calcium ferrite-type CaAl₂O₄ (Pnma, #62), interstitial Al; the study of a defect (r2SCAN, against HSE06's band edges); mid-gap defect formation energy in the most favourable chemical-potential limit 4.16 eV; midgap interstitial formation energy E_form relative to the elemental phase 4.16 eV
dehydroxylated pyrophyllite (Al2Si4O11) (P-1), interstitial Na; the study of a defect (r2SCAN+rVV10, against HSE06's band edges, with one trapped carrier's self-interaction removed); mid-gap defect formation energy in the most favourable chemical-potential limit 0.00 eV; midgap interstitial formation energy E_form relative to the elemental phase -1.48 eV
O9 Ta2 Zn4 (P-3c1, #165), Ga dopant on a Zn site; the study of a defect (r2SCAN, against HSE06's band edges); mid-gap defect formation energy in the most favourable chemical-potential limit -0.46 eV
pyrochlore Y2Ge2O7 (Fd-3m), Mg on Y's site; the study of a defect (r2SCAN, against HSE06's band edges, with one trapped carrier's self-interaction removed); mid-gap defect formation energy in the most favourable chemical-potential limit 0.15 eV
S3 Sb8 Se9 (P-1, #2), P dopant on a S site; the study of a defect (r2SCAN+rVV10, against HSE06's band edges); mid-gap defect formation energy in the most favourable chemical-potential limit 0.62 eV
Cu2 Hg1 S2 Si1 Te2 (C2, #5), interstitial Al; the study of a defect (r2SCAN, against HSE06's band edges); mid-gap defect formation energy in the most favourable chemical-potential limit 3.10 eV; midgap interstitial formation energy E_form relative to the elemental phase 1.24 eV
Ca4Ta6O19 (I23), interstitial Na; the study of a defect (r2SCAN, against HSE06's band edges, with one trapped carrier's self-interaction removed); mid-gap defect formation energy in the most favourable chemical-potential limit -1.78 eV; sodium interstitial defect formation energy relative to the pure element, with the Fermi level at midgap -2.71 eV
tetragonal silicon disulfide (I-42d, #122), As dopant on a Si site; the study of a defect (r2SCAN, against HSE06's band edges); mid-gap defect formation energy in the most favourable chemical-potential limit 1.18 eV
WSe2 (P63/mmc), interstitial Cd; the study of a defect (r2SCAN+rVV10, against HSE06's band edges); mid-gap defect formation energy in the most favourable chemical-potential limit 3.29 eV; midgap interstitial formation energy E_form relative to the elemental phase 2.76 eV
MgHg3Se4 (P-43m), interstitial H; the study of a defect (r2SCAN+rVV10, against HSE06's band edges); mid-gap defect formation energy in the most favourable chemical-potential limit 0.81 eV
Cd2 Hg1 Se3 (Cc, #9), Sn dopant on a Se site; the study of a defect (r2SCAN+rVV10, against HSE06's band edges); mid-gap defect formation energy in the most favourable chemical-potential limit 0.94 eV; E_form (lowest-energy defect site, midgap EF, growth conditions favouring the defect) 0.94 eV
triclinic bismuth tantalate, interstitial S; the study of a defect (r2SCAN, against HSE06's band edges); mid-gap defect formation energy in the most favourable chemical-potential limit 3.11 eV; midgap interstitial formation energy E_form relative to the elemental phase 2.88 eV
Al2 Ge1 N4 Zn1 (I-42m, #121), interstitial Ag; the study of a defect (r2SCAN, against HSE06's band edges); mid-gap defect formation energy in the most favourable chemical-potential limit 6.26 eV; silver interstitial defect formation energy relative to the pure element, with the Fermi level at midgap 6.07 eV
MgGeO3 (Pbca), Sb on Ge's site; the study of a defect (r2SCAN, against HSE06's band edges); mid-gap defect formation energy in the most favourable chemical-potential limit 1.22 eV
wurtzite gallium(III) nitride (P6₃mc, #186), Pd dopant on a Ga site; the study of a defect (r2SCAN, against HSE06's band edges); mid-gap defect formation energy in the most favourable chemical-potential limit 5.98 eV
Ag2 Cd1 S4 Sn1 (Pm, #6), interstitial Co; the study of a defect (r2SCAN+rVV10, against HSE06's band edges); mid-gap defect formation energy in the most favourable chemical-potential limit 1.00 eV; midgap interstitial formation energy E_form relative to the elemental phase 0.09 eV